Crystal; Case; Functional; Remark; Result
wurtzite CdSe (P63mc) with Al on 2.78% of the Cd sites (4.9×10²⁰ cm⁻³); periodic array of neutral dopants, at the undoped r2SCAN+rVV10 lattice, no spin-orbit coupling; TASK on r2SCAN geometries; the same calculation in HSE06 missed its lab check; "Fermi level with the valence band maximum set to zero 2.991 eV; increase in the optical absorption threshold energy 1.054 eV; electron conductivity effective mass 0.343 m0; bare free-carrier plasmon energy 1.40 eV"
In-Zn-O in the amorphous phase (In:Zn at. ratio 5:1); "In atom (neighbours O at 2.03, 2.08, 2.10, 2.13 and 2.23 Å; nearest metal In at 3.26 Å; 2.76 Å from the defect) at interstitial H (charge 0; as H on metal; nearest metals Zn at 1.8 Å, In at 2.2 Å, In at 2.8 Å, In at 3.0 Å and Zn at 3.1 Å)"; r²SCAN; "a learned potential made the glass; the structure isn't a minimum in HSE06; this form is never the stable one in HSE06"; "local s spin magnetization inside the PAW sphere -0.002 electrons; np↑ − np↓ within the atomic PAW sphere -0.002 electrons; d contribution to the atomic spin moment inside the PAW sphere 0.001 electrons"
clean NiO(100); "etch step *OH + *OH → *O + H2O(g) (H2O forming from OH and a neighbouring OH; once the site has reacted with 2 HF), 1.38 nm² supercell"; HSE06-D3(BJ)//r2SCAN+rVV10; "not checked against measurements; no Hubbard U; other bonds change too; the initial surface may have a lower form; the reference surface relaxed to a lower form"; ΔE to separated products, best site found 0.96 eV
near-interface V_O, SiO2 on Si-strained Si0.5Ge0.5(001); 5.7 Å into the amorphous SiO2 from interface 1, total charge 0, reaction: Si-Si + HF → Si-F + H-Si; HISS + transition-state theory with a kT/h prefactor; "one path at one site in one model; the reactants have a lower arrangement; not checked against measurements"; "log₁₀ of the forward reaction rate (s⁻¹) including zero-point energy at 125 °C -2.2; log₁₀ of the forward reaction rate (s⁻¹) including zero-point energy at 400 °C 4.2"
6-cation-layer rutile (P42/mnm) TiO2(110) slab in vacuum; 2×1, bare, 2 Ga for Ti and 1 O vacancy per cell (38 Å²), dopants in the cation layer just beneath the outermost one; r2SCAN on r2SCAN+rVV10 geometries; the same calculation in r2SCAN+rVV10 missed its lab check; segregation energy of Ga from the film's middle, negative if favorable 0.050 eV per Ga
single platinum adatom at the B-type step edge, with its triangular microfacet, on palladium (111); -; r2SCAN+rVV10; "this method missed its lab check on metal adatoms; the adatom is metastable, as it's lower once it enters or rearranges the surface; the slab's magnetism may be an artefact"; adsorption energy at the step foot, relative to the free atom (negative = bound) -5.344 eV
hydroxylated bixbyite In2O3(111) surface with 3.4 bridging OH groups per nm²; "O atom (in CH4InO; bonded to H and In; accepting an H bond from O) of the adsorbed product of the step O-InMe2* + H2O → O-InMe(OH)* + CH4 (earlier: InMe3 binds at O-H and loses Me as CH4), coverage 0.56 × 10¹⁴ cm⁻²"; r2SCAN ΔSCF on r2SCAN+rVV10 geometries; "its lab check passed, but had no case like this; the product may have lower forms"; "O 1s core ionization energy (relative to the vacuum level of the surface with no adsorbate, calibrated using one experimental peak) 535.84 eV; O 1s binding energy shift relative to the substrate peak 1.97 eV; initial-state component of the O 1s binding energy shift with respect to the substrate line 0.36 eV; relaxation contribution to the O 1s chemical shift with respect to the substrate peak 1.61 eV"
clean CoSi2(111) surface with Si–Co–Si trilayer termination; In atom (bonded to 3 C, and to Co of the surface) of intact adsorbed InMe3, coverage 0.91 × 10¹⁴ cm⁻²; r2SCAN ΔSCF on r2SCAN+rVV10 geometries; "its lab check passed, but had no case like this; its calibration, in a metal, may not carry over; at best metastable, as a reacted form is lower"; In 3d5/2 BE (vs. EF, one-point calibration to experiment) 442.37 eV
initially bare Mo(110), then modified (added F: 4.8 per nm²); recoil ejection of MoF from the surface, kick along the outward normal to the group MoF as a whole with ligands that it shared with its neighbours, which has 10 Mo-Mo, 1 Mo-F and 2 F-Mo bonds to the surface and whose Mo lies 1.37 Å below the highest atom, 0.84 nm² cell at 0 K, one trajectory after a recoil of 9.81 eV; r2SCAN molecular dynamics; -; max atomic displacement (slab atoms, at the time of MoF escape) 0.55 Å
reaction Ir(C2H4)2(Cp)* + O* → Ir(cyclo[CCHCHCHCH])(C2H4)2* + OH* on Ir(211) precovered with 7.7 O per nm²; supercell area of 1.82 nm²; r2SCAN+rVV10//rev-vdW-DF2; "the same calculation in rev-vdW-DF2 missed its lab check on clean surfaces' barriers; the barrier may be too high, as the path starts above the reactants' lowest state"; activation barrier from reactants adsorbed at infinite separation 1.12 eV
C2H6 adsorbed on bare Ti(0001); coverage 0.84 per nm², intact; r2SCAN+rVV10; "the slab's magnetism is unchecked; the slab's magnetism is probably much exaggerated"; "shortest bond length between an H atom of the adsorbate and an Ti atom of the surface 2.53 Å; largest change in C–H bond distance upon adsorption 0.012 Å; largest change in C-C bond length on adsorption -0.003 Å"
inward diffusion of N at the stepped Ru(10-15) surface; 1.0 N atoms/nm², from its most stable site on the surface to that up to 2.15 Å deep; RPBE on rescaled rev-vdW-DF2 geometries; the same calculation in rev-vdW-DF2 missed its lab check; ZPE-uncorrected overall barrier 1.70 eV
In-Zn-O in the amorphous phase (In:Zn at. ratio 2:1); "Zn atom (bonded to 4 O; 2.49 Å from the defect) at interstitial H (charge -1; as a hydroxyl; nearest metals In at 2.5 Å, Zn at 2.5 Å, In at 2.6 Å, In at 2.7 Å and In at 3.0 Å)"; r²SCAN; "such values missed their lab check; a learned potential made the glass; it may ionize in a larger cell; metals trap two of the electrons, and in HSE06 such forms are almost never as stable as charge +1"; "⁶⁷Zn quadrupolar coupling constant C_Q 14.4 MHz; asymmetry parameter η of the electric field gradient tensor 0.66"
CH2C on Al3Ti(110) with Al termination and an C precoverage of 10.7 per nm²; supercell area of 1.4 nm²; rev-vdW-DF2; "the surface itself rearranges; the layer rearranges into a lower form than its reference; the layer has a lower arrangement that the search missed; may include a further rebuilding of the surface"; "ΔΦ_ads -0.24 eV; wavenumber of the stiffest harmonic adsorbate mode 2956 cm^-1"
MFM capacitor at 0 V (ferroelectric: tetragonal P4mm PbZr0.5Ti0.5O3 (001), both electrodes: Pd (001)); 17 cation planes, (Zr,Ti)O2-terminated ordered alloy, face-centred cubic Pd strained to fit the film, abrupt monodomain; r2SCAN+rVV10; "not checked against measurements; sensitive to spin"; out-of-plane electric field in the film (negative when opposite to the polarization) -3.5 MV/cm
pristine Ni(111) surface; reaction H2O → OH* + H* (dissociative adsorption), 0.83 nm² supercell; rev-vdW-DF2//r2SCAN+rVV10; r2SCAN+rVV10 missed its lab check on barriers; "activation barrier from the adsorbed state 0.93 eV; saddle-point energy relative to the separated reactants 0.51 eV; reverse barrier 1.26 eV"
InGaZnO4 in the amorphous phase; O atom (neighbours Ga at 1.86 Å (which has 5 O), Ga at 1.89 Å (5 O), In at 2.16 Å (5 O)), defect-free quenched configuration #6, spectral broadening 1 eV, measured ZnO peak used as the energy calibration standard; LAK with a full core hole on r2SCAN geometries; "such values missed their lab check; a learned potential made the glass"; "oxygen K-edge XAS onset (0.25 Mb cross-section threshold) 531.98 eV; O K-edge XAS intensity-weighted average energy (IWAE, 528–548 eV) 538.92 eV; energy of the 1st of 3 peaks in the oxygen K-edge X-ray absorption spectrum 533.4 eV; energy position of oxygen K-edge XANES peak 2 of 3 539.0 eV; E_peak (O K-edge absorption, peak 3 of 3) 540.9 eV"
CuAu-type InGaAs2; He interstitial migration, an ordered alloy, path: the lowest for long-range travel within one plane, charge 0; r²SCAN; not checked against measurements; activation energy for migration 0.48 eV
Ru(CO)5* → Ru(CO)4* + CO* on RuAl(100) with Al termination and a CO precoverage of 6.2 per nm²; supercell area of 1.61 nm²; RPBE//rev-vdW-DF2; "any barrier to entering the layer is left out; the top lies below the separated reactants or products"; transition-state energy referenced to the vapour-phase reactant 0.12 eV
InN (P63mc) with S on 6.25% of the N sites (2.0×10²¹ cm⁻³); periodic array of neutral dopants, at the undoped r2SCAN lattice, no spin-orbit coupling; TASK on r2SCAN geometries; the same calculation in HSE06 missed its lab check; "cc component of the optical mass tensor for undoped host bands rigidly filled to the same electron density 0.498 m0; conductivity effective mass perpendicular to c (pristine host, rigid-band model, same electron density) 0.539 m0"
α-cristobalite SiO2(101) with 4.9 single silanols per nm²; gain peak (mostly the antisymmetric C-H stretch of CH3 bonded to N) in the infrared difference spectrum (after less before, reacting groups only, field normal to the surface, 20 cm-1 line width) of the step O-H* + Mo(NMe2)4 → O-Mo(NMe2)3* + HNMe2, 1.6 nm² cell; r2SCAN+rVV10; "such values missed their lab check in r2SCAN+rVV10; the product may have lower forms"; vibrational frequency in the harmonic approximation 3102 cm^-1
hydroxylated anatase TiO2(001), with 4.7 terminal OH per nm²; "Ti atom (in Br2Ti; bonded to 2 Br, and to 2 O of the surface) of the adsorbed product of the step O-H* + O-TiBr3* → (O)2TiBr2* + HBr (earlier: TiBr4 binds at O-H and loses Br as HBr), coverage 0.78 per nm²"; PBEsol ΔSCF on r2SCAN+rVV10 geometries; "its lab check passed, but had no case like this; the real surface's full reconstruction is left out; the product may have lower forms; less sure for a transition metal in a compound"; Ti 2p3/2 binding energy shift relative to the substrate peak -0.54 eV
rhombohedral LaAlO3; N atom occupying an O lattice site (N_{O}), charge +3, C1 symmetry, local vibrational mode: the 3rd highest of 3 found about its light atoms; PBEsol at r2SCAN's lattice; "its lab check passed, but had no case like this; may lie within the host's longitudinal optical band"; vibrational frequency in the harmonic approximation 759 cm^-1
bare Al(111) surface; Si atom (bonded to 3 H and N) of intact adsorbed SiH3(NMe2), coverage 0.91 × 10¹⁴ cm⁻²; r2SCAN ΔSCF on r2SCAN+rVV10 geometries; not checked against measurements; "core-level Si 2p3/2 binding-energy shift (relative to Si bonded to 3 H and N in gaseous SiH3(NMe2), after adding the adsorbate-free surface's work function) -0.81 eV; initial-state part of the Si 2p3/2 shift (relative to Si bonded to 3 H and N in gaseous SiH3(NMe2), after adding the adsorbate-free surface's work function) 1.58 eV; final-state (screening) part of the Si 2p3/2 shift (relative to Si bonded to 3 H and N in gaseous SiH3(NMe2), after adding the adsorbate-free surface's work function) -2.39 eV"